First-principles data

According to DFT (r2SCAN), the (110) face of Co<sub>5</sub>GaS<sub>8</sub> [#216] has a surface formation energy of 0.97 J/m^2.